{"compound": "1T-HfTe2", "space_group": "P-3m1", "system": "Ga substituting for Hf, 1 in 9", "method": "r²SCAN+rVV10", "a-axis length [Å]": 3.974, "lattice parameter c [Å]": 6.723, "mean dopant–neighbour distance over the 6 closest atoms [Å]": 2.845, "lattice volume change on a per-atom basis [%]": -0.561}
{"compound": "thortveitite-type scandium pyrogermanate", "system": "tellurium dopant on a germanium site (TeGe), 1/6 substitution", "method": "r²SCAN", "a-axis length [Å]": 6.639, "cell parameter along the b axis [Å]": 8.526, "lattice parameter c [Å]": 4.881, "mean dopant–neighbour distance over the 4 closest atoms [Å]": 1.971, "lattice volume change on a per-atom basis [%]": -0.506}
{"compound": "Pd4AgO8", "space_group": "C2/m", "system": "F substituting for O (site 2 of 3), 1 in 16", "method": "r²SCAN", "a-axis length [Å]": 10.87, "cell parameter along the b axis [Å]": 6.057, "lattice parameter c [Å]": 5.908, "mean dopant–neighbour distance over the 3 closest atoms [Å]": 2.259, "lattice volume change on a per-atom basis [%]": 2.001}
{"compound": "BaMg6Ag4 intermetallic", "space_group": "No. 187", "method": "r²SCAN", "a-axis length [Å]": 7.974, "lattice parameter c [Å]": 4.559}
{"compound": "Ba1 Ge1 Se4 Sr1", "space_group": "No. 11", "system": "indium dopant on a germanium site (InGe), 1/4 substitution", "method": "r²SCAN", "a-axis length [Å]": 7.245, "cell parameter along the b axis [Å]": 6.886, "lattice parameter c [Å]": 8.946, "mean dopant–neighbour distance over the 4 closest atoms [Å]": 2.557, "lattice volume change on a per-atom basis [%]": 0.232}
{"compound": "BaIn2Ir4Sn4 intermetallic", "space_group": "No. 121", "method": "r²SCAN", "a-axis length [Å]": 7.131, "lattice parameter c [Å]": 9.622}
{"compound": "Br6 Cs1 Ge1 Sb1", "space_group": "No. 149", "method": "PBEsol", "a-axis length [Å]": 7.166, "lattice parameter c [Å]": 8.091, "density [g/cc]": 3.723, "average nearest-neighbor distance [Å]": 2.880, "shortest interatomic contact [Å]": 2.791}
{"compound": "KLi2Sb", "space_group": "R3m", "system": "Te substituting for Sb, 1 in 8", "method": "PBEsol", "a-axis length [Å]": 4.747, "lattice parameter c [Å]": 18.49, "mean dopant–neighbour distance over the 6 closest atoms [Å]": 2.839, "lattice volume change on a per-atom basis [%]": 1.189}